m-HfO2, La replacing Hf adjacent to W replacing Hf (La_{Hf}–W_{Hf}) | HSE06 | E_bind (energy cost of separating the pair) for La_{Hf}⁰ + W_{Hf}⁺² ⇌ (La_{Hf}-W_{Hf})⁺²: 0.39 eV | E_bind (energy cost of separating the pair) for La_{Hf}⁻¹ + W_{Hf}⁺² ⇌ (La_{Hf}-W_{Hf})⁺¹: 0.73 eV | E_bind (energy cost of separating the pair) for La_{Hf}⁻¹ + W_{Hf}⁺¹ ⇌ (La_{Hf}-W_{Hf})⁰: 0.42 eV | E_bind (energy cost of separating the pair) for La_{Hf}⁻¹ + W_{Hf}⁰ ⇌ (La_{Hf}-W_{Hf})⁻¹: 0.16 eV | E_bind (energy cost of separating the pair) for La_{Hf}⁻¹ + W_{Hf}⁻¹ ⇌ (La_{Hf}-W_{Hf})⁻²: 0.03 eV